Simulation summary

According to LAK, Ga₂PN (space group P4/mmm) has a density of states within about 0.2 eV of the Fermi level of 0.399 states/eV per atom and a mean Fermi velocity of 5.005 10⁵ m/s.

At the DFT (LDA) level, Ag3PdNi (space group P2/m) (at 4 GPa) shows a density of states within about 0.2 eV of the Fermi level of 0.560 states/eV per atom.

At the DFT-r2SCAN level, Na₂AuF (space group R3̄m) shows a density of states within about 0.2 eV of the Fermi level of 0.172 states/eV per atom and a mean Fermi velocity of 9.381 10⁵ m/s.

At the DFT (LDA) level, Nb₄AuGaC₂ (space group P6̄m2) shows a density of states within about 0.2 eV of the Fermi level of 0.388 states/eV per atom.